Simulation summary

When the (11-20) surface of theta-TaN (space group P-6m2) (4.4 Å film) is calculated with r2SCAN+SOC (remark: doubtful: it includes the strain energy of another functional's geometry), the E_surf is 3.50 J/m2. When the (001) facet of manganese iron gallium arsenide (MnFeGaAs) (space group P21, no. 4) (14.1 Å film) is calculated with GGA-PBEsol, the E_surf is 1.61 J/m2. We ran GGA-PBE on the C11b Ti2Pd (110) surface (4.4 Å film) and found that its E_surf is 1.84 J/m2. We ran GGA-PBE on the (100) facet of hafnium titanium boride (HfTiB2) (space group Pmn21, no. 31) (4.7 Å film) (remark: doubtful: it includes the strain energy of another functional's geometry) and found that its E_surf is 2.88 J/m2. When the As3P (10-11) surface (space group R-3m, no. 166) (16.2 Å film) is calculated with PET-OMAD-S (machine-learned potential), the E_surf is 0.28 J/m2. We ran GGA-PBE on the (010) facet of magnesium copper oxide (MgCu2O3) (space group Pmmn, no. 59) (14.3 Å film) and found that its E_surf is 1.19 J/m2. We ran MACE-MPA-0 (machine-learned potential) on the (100) facet of hafnium titanium oxide (HfTiO4) (space group C2/m, no. 12) (5.1 Å film) and found that its E_surf is 0.89 J/m2. When the CdBe4S3Se2 (11-20) surface (space group R3m, no. 160) (7.2 Å film) is calculated with r²SCAN, the E_surf is 0.36 J/m2.